We ran LAK on r2SCAN geometries on an O atom (of a hydroxyl; neighbours Ga at 1.87 Å (which has 5 O), Ga at 1.94 Å (5 O); H at 0.994 Å; 0.99 Å from the defect) at interstitial H (charge +1; as a hydroxyl; nearest metals Ga at 2.4 Å, Ga at 2.4 Å, Ga at 2.6 Å, Zn at 2.7 Å and Zn at 3.1 Å) in amorphous gallium zinc oxide with an atomic Ga:Zn ratio of 5:1 (remark: such values missed their lab check; a learned potential made the glass) and found that its nuclear quadrupole coupling constant C_Q of ¹⁷O is 6.63 MHz and its electric field gradient asymmetry parameter is 0.51. When an O atom (bonded to 3 In and 1 Zn; 3.89 Å from the defect) at interstitial H (charge -1; as H on metal; nearest metals In at 1.8 Å, In at 1.9 Å, Zn at 2.9 Å, In at 3.0 Å and In at 3.2 Å) in amorphous indium zinc oxide with an atomic In:Zn ratio of 2:1 is calculated with DFT (r2SCAN) (remark: such values missed their lab check; a learned potential made the glass; usually not the lowest form at this charge), the nuclear quadrupole coupling constant C_Q of ¹⁷O is 3.40 MHz and the electric field gradient asymmetry parameter is 0.30. We ran DFT (r2SCAN) on an O atom (bonded to 1 Ga and 2 Zn at 1.79 to 1.96 Å) (the lower in coupling of 2 such) in amorphous Ga-Zn oxide (Ga:Zn = 1:2) (defect-free, quenched sample 6) (remark: such values missed their lab check; a learned potential made the glass) and found that its nuclear quadrupole coupling constant C_Q of ¹⁷O is 4.87 MHz and its electric field gradient asymmetry parameter is 0.43. We ran HSE06 on r2SCAN geometries on an O atom (bonded to 4 In; to 3 In without the defect; 2.37 Å from the defect) at interstitial H (charge -1; as H on metal; nearest metals In at 1.9 Å, In at 1.9 Å, In at 2.3 Å, In at 3.0 Å and Zn at 3.6 Å) in amorphous indium zinc oxide with an atomic In:Zn ratio of 5:1 (remark: such values missed their lab check; a learned potential made the glass; usually not the lowest form at this charge) and found that its nuclear quadrupole coupling constant C_Q of ¹⁷O is -1.85 MHz. We ran DFT (r2SCAN) on an O atom (bonded to 1 In, 1 Ga and 1 Zn; 3.31 Å from the defect) at interstitial H (charge +1; as a hydroxyl; nearest metals Ga at 2.5 Å, Ga at 2.5 Å, Zn at 2.6 Å, In at 2.7 Å and In at 2.7 Å) in a-InGaZnO (In:Ga:Zn = 2:1:2) (remark: such values missed their lab check; a learned potential made the glass; includes a lasting rearrangement of the glass) and found that its nuclear quadrupole coupling constant C_Q of ¹⁷O is 5.12 MHz and its electric field gradient asymmetry parameter is 0.16. We ran LAK on r2SCAN geometries on an O atom (bonded to 4 Zn; 3.86 Å from the defect) at an O vacancy holding two H (charge +2; as one H on metal and a hydroxyl; the missing O was bonded to 3 In and 1 Zn; nearest metals Zn at 1.7 Å, In at 2.0 Å, In at 2.6 Å, In at 3.0 Å and In at 3.6 Å) in amorphous indium zinc oxide with an atomic In:Zn ratio of 1:3 (remark: such values missed their lab check; a learned potential made the glass) and found that its nuclear quadrupole coupling constant C_Q of ¹⁷O is -2.43 MHz. We ran DFT (r2SCAN) on an O atom (bonded to 1 In and 2 Ga at 1.84 to 2.23 Å) in a-InGaZnO (In:Ga:Zn = 3:2:1) (defect-free, melt-quenched sample 4) (remark: such values missed their lab check; a learned potential made the glass) and found that its nuclear quadrupole coupling constant C_Q of ¹⁷O is 4.11 MHz and its electric field gradient asymmetry parameter is 0.20. When an O atom (bonded to 4 Zn; 2.84 Å from the defect) at an O vacancy (charge +2; the missing O was bonded to 1 In and 3 Zn; nearest metals Zn at 2.4 Å, Zn at 2.5 Å, Zn at 2.7 Å, Zn at 3.1 Å and In at 3.1 Å) in amorphous In-Zn oxide (In:Zn = 1:5) is calculated with LAK on r2SCAN geometries (remark: such values missed their lab check; a learned potential made the glass; includes a lasting rearrangement of the glass), the nuclear quadrupole coupling constant C_Q of ¹⁷O is -2.55 MHz.